Computed values

crystal	space group	case	theory	remark	energy of substitution [eV]
Au3PtZr2	P4mm, #99	Mo at the Zr position (next to 6 Au and 4 Pt), 1 in 8	r2SCAN	-	3.32
A7 Sb	-	substitutional Co, 1 in 32	LDA	doubtful	1.60
MoZr4HfN6	P3m1, #156	Ta at the Zr position (site 1 of 4), 1 in 16	HSE06	-	0.87
ScInN2	R3m	O substituting for N (site 2 of 8), 1 in 24	LDA	doubtful: it includes the strain energy of another functional's geometry	-2.63
rock salt MgSe	Fm-3m, #225	Au at the Mg position, 1 in 16	HSE06	doubtful: it includes the strain energy of another functional's geometry	4.33
AlGa5Sb6	Pmm2, #25	In at the Ga position (site 2 of 3), 1 in 10	PBEsol	-	0.19
Sb4Te3	R-3m, #166	S at the Te position (3-fold site), 1 in 12	SevenNet-0 (machine-learned potential)	-	0.08
NbS	P-3m1	Li substituting for Nb, 1 in 18	HSE06	doubtful: it includes the strain energy of another functional's geometry	-1.20
ZrHf3O	R-3m, #166	Sn at the Zr position, 1 in 7	MACE-MPA-0 (machine-learned potential)	-	-0.44
MoNb2Ta5C8	C2/m, #12	W at the Nb position, 1 in 4	MACE-MPA-0 (machine-learned potential)	-	1.44
hexagonal perovskite Nb4Ba5O15	-	Sc at the Nb position (3-fold site), 1 in 4	SCAN+rVV10	-	3.57
Ga2S3	Cm, #8	Zn at the Ga position (site 4 of 4), 1 in 12	r²SCAN+D3(BJ)	doubtful: it includes the strain energy of another functional's geometry	0.44
Pb6SSe2Te3	P3m1, #156	In at the Pb position (site 1 of 6), 1 in 18	PET-OMat-S (machine-learned potential)	-	0.45
stannite HgCu2GeS4	I-42m, #121	Pd at the Hg position, 1 in 4	BEEF-vdW	doubtful	0.11
In2S2Te	I41md, #109	O at the S position, 1 in 12	HSE06	-	-1.03
AlPd9Zr2	P4/mmm, #123	Sc at the Zr position, 1 in 4	r²SCAN+SOC	doubtful: it includes the strain energy of another functional's geometry	-0.04